Calculations on K2LuTe2Cl (No. 194) with r2SCAN yield an electronic contribution to the dielectric constant from r2SCAN of 4.66.
With r2SCAN, we obtain for CaFe3Tc4O12 (Im-3) a mean atomic volume of 10.9 A^3/atom.
Calculations on Fe2Co4GaSi (No. 166) with r2SCAN yield a ΔE_f of -0.35 eV per atom.
With r2SCAN, we obtain for Fe8Al (No. 148) a crystal density of 7.36 g/cm³, an energy above the lowest-energy combination of other phases of 1 meV per atom, an atomisation energy per atom of 4.64 eV per atom and a DOS at the Fermi level of 0.50 per eV per atom.
Calculations on Rb3Au3Sb2 (R-3m) with DD-r2SCANH with spin-orbit coupling yield a bandgap difference (lowest direct − fundamental, DD-r2SCANH) of 0.18 eV.
Calculations on PdCrCl6 (No. 5) with r2SCANh yield a band gap calculated with the r2SCANh hybrid functional of 1.37 eV and a difference between the direct and fundamental band gaps (r2SCANh) of 0.03 eV.
With PBE, we obtain for HoB2 (P6/mmm) a ΔE_f of -0.60 eV per atom.
Calculations on Li2Mn2Fe7Ge9 (No. 65) with r2SCAN yield a ΔE_f of -0.10 eV per atom.
Calculations on Ba4MnO5 (Pmmn) with PBE yield a mean atomic volume of 19.4 A^3/atom.
Calculations on Sc3Rh5In2 (No. 166) with r2SCAN yield a crystal density of 8.92 g/cm³, an energy above the lowest-energy combination of other phases of 2 meV per atom, an atomisation energy per atom of 5.36 eV per atom and a DOS at the Fermi level of 0.20 per eV per atom.
With r2SCAN, we obtain for GdRh2SiB (I4mm) a crystal density of 9.01 g/cm³, an energy above the lowest-energy combination of other phases of 63 meV per atom, an atomisation energy per atom of 6.05 eV per atom and a DOS at the Fermi level of 0.34 per eV per atom.
With HSE06, we obtain for RbTl3(CO3)Cl2 (Pm) a computed minimum direct band gap of 3.69 eV.
Calculations on LiLa2MoO6 (No. 14) with r2SCAN+U yield a computed minimum direct band gap of 1.33 eV.
Calculations on Li3TlF6 (No. 146) with r2SCAN yield a mean atomic volume of 10.8 A^3/atom.
With r2SCAN, we obtain for MgMnPt (No. 62) a ΔE_f of -0.60 eV per atom.
With r2SCAN+U, we obtain for LiMnSbO4 (No. 129) a magnetic moment per atom of 0.00 μB per atom.